DFT results

r2SCAN+U predicts that Mn4 Ni1 O8 (space group No. 12) has a C46 of 4.5 GPa. r2SCAN meta-GGA predicts that Ag8 In4 Sr1 (space group No. 139) has an energy width ΔE of the hyperbolic window of 0.00 eV and a mean ε2 over 800–2500 nm (interband only, no Drude term) of 40. r2SCAN+rVV10 predicts that Cd2SnGeAs4 (space group I-4) has an electric field gradient (EFG) V_zz at arsenic nuclei of -15.8 ×10²¹ V/m², an As-site field-gradient asymmetry parameter of 0.77, a magnitude of the As quadrupole coupling constant of 119 MHz and a highest ν_NQR(As) of 65.1 MHz. r2SCAN+rVV10 predicts that Cl2 Hf1 O6 P2 (space group No. 164) has an in-plane (ab) hole effective mass of 9.4 mₑ and a hole effective mass along [001] of 5.7 mₑ. r2SCAN meta-GGA gives LaIrSn (space group P-62m) a DOS at E_F of 0.70 per eV per atom. r2SCAN shifted to the HSE06 gap predicts that F8 Ra2 Ru1 (space group No. 12) has a photon energy at which the direct absorption coefficient reaches 1 μm⁻¹ of 4.16 eV, a calculated absorption edge offset above E_g of 1.34 eV, a photon energy at which the direct absorption coefficient reaches 10 μm⁻¹ of 6.51 eV, an α_dir(589 nm) of 0.00 per μm and a maximum theoretical PV efficiency for a 0.5-micrometer-thick absorber (direct absorption only) of 0.2 %. r2SCAN meta-GGA predicts that Ir1 Ni1 Pt6 (space group No. 139) has a CIELAB lightness L* of 89, a CIELAB a* of 0.00, a CIE b* of 2 and a chroma (C*_ab) of 3. HSE06 hybrid DFT gives Cr1 Rb2 S4 Ti1 (space group No. 70) a calculated lowest direct bandgap of 1.65 eV. r2SCAN meta-GGA predicts that Cu1 N1 Sc3 (space group No. 74) has a DOS at E_F of 0.70 per eV per atom. r2SCAN meta-GGA gives Al1 Pt2 Ti1 (space group No. 139) a wavelength at the reflectance minimum of 500 nm and a reflectance at the dip of 45 %. r2SCAN meta-GGA predicts that Ag1 Cl8 Ir1 Li2 (space group No. 2) has a mean Ir spin moment together with the spin it induces in its surroundings of 0.51 μ_B. r2SCAN meta-GGA predicts that Ag8 Cu1 (space group No. 139) has a Cu–Ag nearest-neighbor distance of 2.67 angstrom and an Ag–Ag nearest-neighbor distance of 2.90 angstrom.